DFT results

Hg2Zn2Se3Te (P-4m2) by HSE => enthalpy of formation -0.54 eV/atom